Q: What does DFT-PBE give for TaNbN$_2$ [Cm, No. 8]?
A: The E$_{form}$ is -1.17 eV atom⁻¹.

Q: What does PET-OMat-S (machine-learned potential) give for CsAgMoS$_4$ [F$\bar{4}$3m, No. 216]?
A: The E$_{form}$ is -0.53 eV atom⁻¹.